At the PBEsol, at 300 K with vibrations level, cubic Ni₂TiAl (Fm3̄m, cubic) shows a V(300 K) from PBEsol including phonons of 12.52 A^3/atom.